{"compound": "Ti2BeSi2", "space_group": "Immm", "method": "DFT-PBE", "net spin moment [Bohr magnetons per atom]": 0.00}